1. CGa₄Br₆O [R3m, rhombohedral], at 1 GPa: DD-r2SCANH+SOC calculated E_g^dir 4.001 eV
2. Tl₂PdF₃Br [Amm2, orthorhombic], +4.5% shear strain between [001] and [100]: r²SCAN calculated E_g^dir 1.460 eV